{"formula": "corundum (Al₂O₃)", "case": "vanadium substituting for Al, charge state 0, total spin 1, approximate point group C3", "xc": "HSE06", "net spin magnetization summed over all Al sites [electrons]": 0.02, "net spin magnetization summed over all O sites [electrons]": 0.14, "net spin magnetization summed over all V sites [electrons]": 1.83}
{"formula": "wurtzite AlN", "case": "Ga_Al-Zr_Al, q = 0, S = 1/2, approximate Cs symmetry", "xc": "r²SCAN on HSE06 geometries", "net spin magnetization summed over all Al sites [electrons]": 0.16, "net spin magnetization summed over all Ga sites [electrons]": 0.01, "net spin magnetization summed over all N sites [electrons]": 0.23, "net spin magnetization summed over all Zr sites [electrons]": 0.59}